DFT results

ScZr₂Al (P4/mmm, no. 123) by HSE => formation energy -0.26 eV/atom
(100)-oriented InAlAsSb surface (Pmn2₁, no. 31), 15.1 Å thick layer by DFT-LDA => ionization potential 5.08 eV
(100)-oriented KCaAs surface (P4/nmm, no. 129), 10.1 Å thick layer by HSE03 => calculated smallest direct gap 1.486 eV
TaNb₃Ru₅Co (Cm, no. 8) by r²SCAN => formation energy -0.26 eV/atom
Cd₇ZnTe₈ (P3m1, no. 156), As replacing Te (As_{Te}) (site 3 of 8), substituted fraction x = 1/24 by r²SCAN => substitution energy 1.64 eV
orthorhombic MnAl₆ by HISS => density of states within about 0.4 eV of the Fermi level 0.205 states/eV per atom
(100)-oriented TaPtNiCu surface (I4̄m2, no. 119), 7.5 Å thick layer by GGA-PBEsol => surface energy 2.63 J/m2
NbSe₂Cl₂ (P1̄, no. 2), two-dimensional (2D) nanosheet, thickness 1 layer by HSE12 => electron effective mass 1.32 m_e